formula & space group & system & theory & remark & result & lab value \\
\hline
Cu$_3$Ni$_3$Sn$_2$ & Fmmm & biaxial ε$_∥$ = +3%, (100) plane & HISS+SOC & doubtful: it relaxed to a cell whose proportions differ from the given one's by over 8% & cell volume per atom 13.4 Å³ per atom & - \\
Hf5Ta3V4 & I4mm & - & rVV10 & doubtful: it includes the strain energy of another functional's geometry & formation energy referenced to the P4/nmm phases of Ta$_2$V and Hf$_2$V 53.49 meV atom⁻¹ & - \\
KLiMgSe$_2$ & I$\bar{4}$m2 & - & MACE-MPA-0+D3(BJ) (machine-learned potential) & without LO-TO splitting & ω$_{max}$(Γ) 371 cm⁻¹ & - \\
Nb$_2$O$_5$ & Pmmn & - & hybrid DFT (HSE06) & - & calculated electronic band gap 3.75 eV & Nb2O5 (phase not stated): band gap 3.4 eV (n-type) \\
YTl$_2$BiSe$_3$S & Pm & - & DFT (r2SCAN) & - & mean high-frequency relative permittivity 10.27; polarization-averaged long-wavelength refractive index 3.204 & - \\
Cs$_2$AlF$_5$ & P4/mmm & - & WC & - & formation energy from the elements -3.24 eV/atom & - \\
BaSrHgAs$_2$ & Cmc2$_1$ & - & DFT (r2SCAN) & without LO-TO splitting & ω$_{max}$(Γ) 167 cm⁻¹ & - \\
B2NP & P-4m2 & - & hybrid DFT (HSE06) & - & calculated electronic band gap 1.44 eV & - \\
CsBiS$_2$ & R$\bar{3}$m & - & MACE-MPA-0 (machine-learned potential) & - & softest optical mode frequency at q = 0 (negative if unstable) 38.19 cm⁻¹ & - \\
Fe$_4$Pd$_6$ZnAg & I4/mmm & - & LDA (VWN) & - & mean density of states in a window of roughly ±0.4 eV centred on E$_F$ 0.741 states/eV per atom; spin polarization near E$_F$ -53.25 %; maximum local spin moment 2.988 μB & - \\
SrCaCuAl & Cm & - & hybrid DFT (HSE06) & - & mean density of states in a window of roughly ±0.4 eV centred on E$_F$ 0.680 states/eV per atom & - \\
SnGe & R-3m & +2% biaxial strain in the (0001) plane & DFT (PBEsol) & - & calculated electronic band gap 0.00 eV & - \\
BeCd$_3$Te$_4$ & I$\bar{4}$2m & - & DFT (r2SCAN) & without LO-TO splitting & ω$_{max}$(Γ) 408 cm⁻¹ & - \\
HfIrPtAu & Pmmm & - & DFT (r2SCAN) & - & mean density of states in a window of roughly ±0.2 eV centred on E$_F$ 0.108 states/eV per atom & - \\
RbAgGaF5 & Pmmm & on the lattice of RbKGaF5 & hybrid DFT (HSE06) & - & calculated electronic band gap 5.17 eV & - \\
TaZrVN$_3$ & P$\bar{6}$ & - & optB88-vdW & doubtful: it includes the strain energy of another functional's geometry & formation energy from the elements -1.30 eV/atom & - \\